Computed values

* ordered In0.5Al0.5YN2 (P3m1): PBE0@PBE calculated bandgap 2.72 eV